Compound; Space group; System; Functional; Result
TaSiCSn; Pmm2, #25; -; LDA; Fermi velocity averaged over the Fermi surface 3.787 10⁵ m/s
AgYCs2F6; Fm-3m, #225; (110) biaxial strain, ε = +4.5%; PET-MAD-S 1.6 (machine-learned potential); mean atomic volume 20.5 Å³ per atom
ZnMg5O6; Cm, #8; -; PBEsol; formation energy -2.49 eV per atom
ZnCo7O8; Cm, #8; -; PBE+U; largest atomic spin magnetic moment 2.650 μB